Simulation summary

ScNi2Zn10 (space group P-1) | AM05 | near-Fermi-level density of states (DOS, window half-width ≈ 0.4 eV): 0.439 states/eV per atom